Al7BN8 (Cm, monoclinic), Ti at the B position (TiB), ordered phase of the alloy
functional: r2SCAN with HSE06 band edges
remark: this method missed its lab check on levels
zero phonon line (hole capture at charge 0): 3.44 eV
relaxation energy (hole capture at charge 0): 0.85 eV
mean phonon energy (hole capture at charge 0): 82 meV
lower bound on the Huang Rhys factor (hole capture at charge 0): 10.4
classical barrier to nonradiative capture (hole capture at charge 0): 1.97 eV
emission width at 300 K (hole capture at charge 0): 0.65 eV

ordered In0.125Al0.875N (Cm, monoclinic), Be at the Al position (BeAl), alloy with ordered site occupancy, 4b crystallographic site with 4 adjacent nitrogen atoms, 1.89 Å away on average
functional: r2SCAN with HSE06 band edges + a polaron self-interaction correction
remark: this method missed its lab check on levels
zero phonon line (electron capture at charge 0): 3.26 eV
relaxation energy (electron capture at charge 0): 1.05 eV
mean phonon energy (electron capture at charge 0): 62 meV
lower bound on the Huang Rhys factor (electron capture at charge 0): 16.9
classical barrier to nonradiative capture (electron capture at charge 0): 1.17 eV
emission width at 300 K (electron capture at charge 0): 0.66 eV

tetragonal perovskite barium titanate, H at the O position (HO), lattice site of multiplicity 1 and Wyckoff letter b, bonded to 2 Ti, bond lengths averaging 2.05 Å
functional: DD-RSH-CAM
remark: the perfect host is probably unstable at 0 K; this method missed its lab check on levels
zero phonon line (hole capture at charge 0): 3.30 eV
relaxation energy (hole capture at charge 0): 1.26 eV
mean phonon energy (hole capture at charge 0): 91 meV
lower bound on the Huang Rhys factor (hole capture at charge 0): 13.8
classical barrier to nonradiative capture (hole capture at charge 0): 0.82 eV
emission peak if radiative (hole capture at charge 0): 2.03 eV

rutile titanium dioxide (P4_2/mnm, tetragonal), Cr at the Ti position (CrTi)
functional: DFT-HSE06
remark: a charge may not be stable; this method missed its lab check on levels
zero phonon line (electron capture at charge 0): 2.40 eV
relaxation energy (electron capture at charge 0): 0.90 eV
mean phonon energy (electron capture at charge 0): 84 meV
lower bound on the Huang Rhys factor (electron capture at charge 0): 10.8
classical barrier to nonradiative capture (electron capture at charge 0): 0.62 eV
emission peak if radiative (electron capture at charge 0): 1.50 eV

polar orthorhombic zirconia, Re at the Zr position (ReZr)
functional: DD-RSH-CAM
zero phonon line (hole capture at charge 0): 3.25 eV
relaxation energy (hole capture at charge 0): 1.22 eV
mean phonon energy (hole capture at charge 0): 73 meV
classical barrier to nonradiative capture (hole capture at charge 0): 0.85 eV
emission peak if radiative (hole capture at charge 0): 2.03 eV
emission width at 300 K (hole capture at charge 0): 0.75 eV

zircon-type ZrSiO4, interstitial W atom (W_i)
functional: DFT-HSE06
remark: a lower state may be missing; this method missed its lab check on levels
zero phonon line (electron capture at charge +3): 3.30 eV
relaxation energy (electron capture at charge +3): 0.88 eV
mean phonon energy (electron capture at charge +3): 79 meV
lower bound on the Huang Rhys factor (electron capture at charge +3): 11.1
classical barrier to nonradiative capture (electron capture at charge +3): 1.67 eV
emission peak if radiative (electron capture at charge +3): 2.42 eV

LiNbO3-type lithium tantalate, interstitial W atom (W_i)
functional: DD-RSH-CAM
remark: a lower state may be missing; an unsure finite-size correction; the guest may have taken a host atom's site; this method missed its lab check on levels
zero phonon line (hole capture at charge +5): 3.75 eV
relaxation energy (hole capture at charge +5): 1.39 eV
mean phonon energy (hole capture at charge +5): 78 meV
lower bound on the Huang Rhys factor (hole capture at charge +5): 17.7
classical barrier to nonradiative capture (hole capture at charge +5): 1.01 eV
emission peak if radiative (hole capture at charge +5): 2.36 eV

indium phosphide, Ta at the In position (TaIn)
functional: r2SCAN+rVV10 with HSE06 band edges
zero phonon line (electron capture at charge +2): 0.84 eV
relaxation energy (electron capture at charge +2): 0.14 eV
mean phonon energy (electron capture at charge +2): 27 meV
lower bound on the Huang Rhys factor (electron capture at charge +2): 5.0
classical barrier to nonradiative capture (electron capture at charge +2): 0.93 eV
emission width at 300 K (electron capture at charge +2): 0.21 eV